Simulation summary

At the r²SCAN+rVV10 level, the (10-1) surface of BiSbTe3 in P21/m (ending in Te over Te and Sb) shows a specific surface energy of 0.21 J/m².